Calculated properties

* Mn<sub>2</sub>O(PO<sub>4</sub>) (C2/c): r2SCAN+U field gradient Vzz (P) -1.17 ×10²¹ V/m², field gradient's asymmetry (P) 0.71
* La<sub>6</sub>ScAg<sub>5</sub> (Cmmm): r2SCAN field gradient Vzz (Sc) 2.06 ×10²¹ V/m², field gradient's asymmetry (Sc) 1, quadrupole coupling size (Sc) 11.0 MHz, highest NQR line (Sc) 2.10 MHz
* Ti<sub>2</sub>NiIrCu<sub>2</sub>Al<sub>2</sub> (P-4m2): r2SCAN field gradient Vzz (Ti) 1.47 ×10²¹ V/m², field gradient's asymmetry (Ti) 0.85, quadrupole coupling size (Ti) 8.76 MHz, highest NQR line (Ti) 1.73 MHz, field gradient Vzz (Ni) -0.06 ×10²¹ V/m², field gradient's asymmetry (Ni) 0.00
* Y5Sn3S (P63/mcm): r2SCAN field gradient Vzz (Sn) 11.1 ×10²¹ V/m², field gradient's asymmetry (Sn) 0.02, field gradient Vzz (S) -1.48 ×10²¹ V/m², field gradient's asymmetry (S) 0.00, quadrupole coupling size (S) 2.48 MHz, highest NQR line (S) 1.24 MHz
* CrFeAl<sub>4</sub> (P4/mmm): r2SCAN field gradient Vzz (Cr) 1.12 ×10²¹ V/m², field gradient's asymmetry (Cr) 0.09, quadrupole coupling size (Cr) 4.06 MHz, highest NQR line (Cr) 2.03 MHz, field gradient Vzz (Fe) -3.04 ×10²¹ V/m², field gradient's asymmetry (Fe) 0.00
* Ba<sub>2</sub>Ca<sub>2</sub>Sb<sub>2</sub>O (I4/mmm): r2SCAN+rVV10 field gradient Vzz (Ba) 0.92 ×10²¹ V/m², field gradient's asymmetry (Ba) 0.00, quadrupole coupling size (Ba) 5.25 MHz, highest NQR line (Ba) 2.62 MHz, field gradient Vzz (Ca) -3.49 ×10²¹ V/m², field gradient's asymmetry (Ca) 0.00
* LiIn<sub>3</sub>F<sub>6</sub> (Fm-3m): r2SCAN field gradient Vzz (Li) 0.00 ×10²¹ V/m², field gradient Vzz (F) 7.16 ×10²¹ V/m², field gradient's asymmetry (F) 0.00
* AgBiO3 (R-3): r2SCAN field gradient Vzz (Ag) 2.16 ×10²¹ V/m², field gradient's asymmetry (Ag) 0.00, field gradient Vzz (Bi) 12.3 ×10²¹ V/m², field gradient's asymmetry (Bi) 0.00, quadrupole coupling size (Bi) 126 MHz, highest NQR line (Bi) 21.0 MHz
* YNi<sub>6</sub>Pt<sub>6</sub> (Immm): r2SCAN field gradient Vzz (Y) -2.50 ×10²¹ V/m², field gradient's asymmetry (Y) 0.65
* CsRbPdSe<sub>2</sub> (Imm2): r2SCAN+rVV10 field gradient Vzz (Cs) 8.84 ×10²¹ V/m², field gradient's asymmetry (Cs) 0.44, quadrupole coupling size (Cs) 0.733 MHz, highest NQR line (Cs) 0.154 MHz, field gradient Vzz (Rb) 4.42 ×10²¹ V/m², field gradient's asymmetry (Rb) 0.60
* Mn<sub>7</sub>GeN<sub>2</sub> (P4/mmm): r2SCAN field gradient Vzz (Ge) 5.78 ×10²¹ V/m², field gradient's asymmetry (Ge) 0.00, quadrupole coupling size (Ge) 27.4 MHz, highest NQR line (Ge) 4.56 MHz, field gradient Vzz (N) -0.32 ×10²¹ V/m², field gradient's asymmetry (N) 0.00
* Mg<sub>2</sub>WCo<sub>5</sub>B<sub>2</sub> (P4/mbm): r2SCAN field gradient Vzz (B) -0.09 ×10²¹ V/m², field gradient's asymmetry (B) 0.79, quadrupole coupling size (B) 0.092 MHz, highest NQR line (B) 0.050 MHz